{"compound": "Ti4Co7Ge3Si3", "space_group": "No. 160", "system": "Cu-on-Co substitution (12-fold site), 1 of 14 replaced", "method": "BEEF-vdW", "DOS near E_F (about ±0.4 eV) [states/eV per atom]": 0.739}
{"compound": "Ti3Ta2NbGe4", "space_group": "No. 38", "method": "OFR2", "DOS near E_F (about ±0.4 eV) [states/eV per atom]": 0.401}
{"compound": "Y2Cu3AlGa", "space_group": "Cm", "method": "WC", "DOS near E_F (about ±0.4 eV) [states/eV per atom]": 0.583}
{"compound": "Ag10In3SnSb2", "space_group": "No. 6", "system": "neutral In vacancy (next to 10 Ag and 2 Sb), 32-atom host supercell", "method": "r2SCAN+D3(BJ)-ATM", "DOS near E_F (about ±0.4 eV) [states/eV per atom]": 0.311}
{"compound": "Nb12Ga6B5C", "space_group": "No. 162", "method": "optB88-vdW", "DOS near E_F (about ±0.4 eV) [states/eV per atom]": 0.334}
{"compound": "NbN", "space_group": "No. 189", "system": "neutral N vacancy, 36-atom host supercell", "method": "DFT (r2SCAN)", "DOS near E_F (about ±0.4 eV) [states/eV per atom]": 0.231}
{"compound": "Pd2AgSn2", "space_group": "P-3m1", "method": "DFT (r2SCAN)", "DOS near E_F (about ±0.4 eV) [states/eV per atom]": 0.292}
{"compound": "TaNbN2", "space_group": "P-3m1", "system": "S substituting for N, 5.56% S", "method": "DFT (r2SCAN)", "DOS near E_F (about ±0.4 eV) [states/eV per atom]": 0.293}
{"compound": "Ti2TaZn6", "space_group": "No. 191", "system": "Au-on-Zn substitution, 1 of 18 replaced", "method": "DFT (r2SCAN)", "DOS near E_F (about ±0.4 eV) [states/eV per atom]": 0.621}
{"compound": "Fe3Co4Pt", "space_group": "No. 139", "method": "DFT (LDA)", "DOS near E_F (about ±0.4 eV) [states/eV per atom]": 0.970, "spin polarization near E_F [%]": -53.48, "largest single-site spin moment (m_max) [μ_B]": 2.796}
{"compound": "HfPd2", "space_group": "I4/mmm", "method": "WC", "DOS near E_F (about ±0.4 eV) [states/eV per atom]": 0.551}
{"compound": "Hf2TiPt9", "space_group": "No. 123", "system": "neutral Pt-on-Hf antisite defect, 48-atom host supercell", "method": "DFT (r2SCAN)", "DOS near E_F (about ±0.4 eV) [states/eV per atom]": 0.394}